Calculated properties

| crystal | system | method | remark | thermodynamic threshold (T = 0 K) [eV] |
|---|---|---|---|---|
| gas-phase ion-pair formation e⁻ + GaMe(O2CH) → GaMe⁺ + O2CH⁻ + e⁻ | - | PBE0-D3(BJ)//ωB97X-D3(BJ) | not checked against measurements | 7.47 |
| dissociative electron attachment to gas-phase MgCl yielding Cl⁻ and Mg | - | B2GP-PLYP-D3(BJ)//ωB97X-D3(BJ) | not checked against measurements | -0.27 |
| the gas-phase dissociative electron attachment e⁻ + NiBr(NH2) → NiBr + NH2⁻ | - | B2GP-PLYP-D3(BJ)//ωB97X-D3(BJ) | not checked against measurements | 1.85 |
| gas-phase dissociative electron attachment e⁻ + Ti(OMe)4(OH2) → Ti(OMe)4⁻ + H2O | - | ωB97M-V//ωB97X-D3(BJ) | not checked against measurements | -0.16 |
| dissociative electron attachment to gas-phase SiFCl₂ yielding SiCl₂⁻ + F | - | PBE0-D3(BJ)//ωB97X-D3(BJ) | not checked against measurements | 3.33 |
| gas-phase ion-pair formation e⁻ + Te(iPr)Cl → TeCl⁻ + iPr⁺ + e⁻ | - | B2GP-PLYP-D3(BJ)//ωB97X-D3(BJ) | not checked against measurements | 7.17 |
| gas-phase dissociative electron attachment e⁻ + BMe2(OH) → BMe2 + OH⁻ | - | PBE0-D3(BJ)//ωB97X-D3(BJ) | not checked against measurements | 4.62 |
| the gas-phase dissociative ionization e⁻ + Si(SiH3)F → SiF⁺ + SiH3 + 2 e⁻ | - | B2GP-PLYP-D3(BJ)//ωB97X-D3(BJ) | not checked against measurements | 9.67 |
| the gas-phase dissociative electron attachment e⁻ + Rh(O)H → RhH⁻ + O | - | CCSD(T)//ωB97X-D3(BJ) | not checked against measurements; some of this molecule's thresholds have a large triples correction; spin-contaminated | 2.88 |
| gas-phase ion-pair formation e⁻ + nBuOH → nBu⁺ (rearranged) + OH⁻ + e⁻ | parent molecule: 1-butanol | ωB97M-V//ωB97X-D3(BJ) | not checked against measurements | 9.22 |
| reaction BiOCl(g) + e⁻ → BiCl⁺(g) + O⁻(g) + e⁻ | - | CCSD(T)//ωB97X-D3(BJ) | not checked against measurements | 10.29 |
| gas-phase dissociative ionization e⁻ + HiPr-fmd → (CH3)2CHNCHNH + iPr⁺ + 2 e⁻ | parent molecule: N,N'-diisopropylformamidine | PBE0-D3(BJ)//ωB97X-D3(BJ) | - | 10.66 |
| dissociative (e,2e) reaction of gas-phase HNO₃ leading to neutral HONO and the O⁺ ion | parent molecule: nitric acid | CCSD(T)//ωB97X-D3(BJ) | - | 16.54 |
| gas-phase dissociative electron attachment e⁻ + GaH3(PMe3) → GaH2(PMe3) + H⁻ | - | B2GP-PLYP-D3(BJ)//ωB97X-D3(BJ) | not checked against measurements | 2.87 |
| gas-phase dissociative ionization e⁻ + MoCl2(OEt) → MoCl(OEt)⁺ + Cl + 2 e⁻ | - | PBE0-D3(BJ)//ωB97X-D3(BJ) | not checked against measurements | 11.51 |
| gas-phase electron-impact dissociative ionization e + GaF₃ → GaF₂⁺ + F + 2e | - | r2SCAN-D4//ωB97X-D3(BJ) | not checked against measurements | 14.42 |
| SOI₂ + O⁻ channel of DEA to gaseous SO₂I₂ | - | ωB97M-V//ωB97X-D3(BJ) | not checked against measurements | 2.52 |
| gas-phase dissociative ionization e⁻ + BH(OEt) → B(OEt) + H⁺ + 2 e⁻ | - | r2SCAN-D4//ωB97X-D3(BJ) | not checked against measurements | 16.24 |
| gas-phase electron-impact dissociative ionization MoF + e⁻ → Mo⁺ + F + 2e⁻ | - | ωB97M-V//ωB97X-D3(BJ) | not checked against measurements | 11.77 |
| gas-phase dissociative ionization e⁻ + Mo(dmae) → Mo⁺ + dmae + 2 e⁻ | dmae: 2-dimethylaminoethoxo | ωB97M-V//ωB97X-D3(BJ) | not checked against measurements | 10.21 |
| the gas-phase dissociative ionization e⁻ + SiH2(tBu) → SiH(tBu) + H⁺ + 2 e⁻ | - | CCSD(T)//ωB97X-D3(BJ) | not checked against measurements | 16.50 |
| dissociative electron attachment to gas-phase NbH yielding H⁻ and Nb | - | r2SCAN-D4//ωB97X-D3(BJ) | not checked against measurements | 1.92 |
| the gas-phase dissociative electron attachment e⁻ + RhCp(CNMe) → RhCp + CNMe⁻ (as loosely held pieces) | CNMe: methyl isocyanide | PBE0-D3(BJ)//ωB97X-D3(BJ) | not checked against measurements; a ground state's spin is unsure | 2.31 |
| the gas-phase dissociative ionization e⁻ + MnCl(CO)3 → Mn(CO)3 + Cl⁺ + 2 e⁻ | - | r2SCAN-D4//ωB97X-D3(BJ) | not checked against measurements | 17.39 |